Calculated properties

PET-OMat-S (machine-learned potential) predicts that Hf2NbRu2Cu in P4mm has an incompressibility of 180 GPa.
MACE-MPA-0 (machine-learned potential) predicts that Ga4SeSTe4 in P1 has an incompressibility of 24 GPa.
DFT (PBEsol) predicts that YPt6B2 in P6/mmm has an incompressibility of 201 GPa.
DFT (PBEsol) gives La2LuScO6 in P-6m2 an incompressibility of 113 GPa.
HSE06 hybrid DFT predicts that CaCuRuSi2 in I-4m2 has an incompressibility of 103 GPa.
SevenNet-0+D3(BJ) (machine-learned potential) gives BiSb3SSeTe4 in Cm an incompressibility of 38 GPa.
MACE-MPA-0 (machine-learned potential) gives Cs2Pb2STe2 in C2/m (remark: doubtful: it relaxed to a cell whose proportions differ from the given one's by over 8%) an incompressibility of 13 GPa.
DFT (PBEsol) gives Cs2SnZn2Te4 in C2/m an incompressibility of 23 GPa.
r2SCAN meta-GGA predicts that MgZrN2 in R-3m has an incompressibility of 191 GPa.
DFT (PBEsol) predicts that TlInBi2S4 in R-3m (1/1 SL) has an incompressibility of 46 GPa.
MACE-MPA-0+D3(BJ) (machine-learned potential) gives Ca6Se4S in C2 an incompressibility of 46 GPa.
PET-OMat-S (machine-learned potential) predicts that Pd5Sn in R32 has an incompressibility of 148 GPa.